Computed values

Be3GaAlSi6O18 (P-31c) by DFT-HSE06 => theoretical electronic band gap 7.0 eV
Hg<sub>8</sub>Cd<sub>7</sub>PdO<sub>16</sub> (C2/m) by DFT-HSE06 => theoretical electronic band gap 1.3 eV
La<sub>6</sub>Ti<sub>4</sub>TcSb<sub>6</sub>SiO<sub>36</sub> (P3) by DFT-HSE06 => theoretical electronic band gap 3.4 eV
Rb<sub>2</sub>Ge<sub>2</sub>SiO<sub>7</sub> (P2<sub>1</sub>) by DFT-HSE06 => theoretical electronic band gap 5.0 eV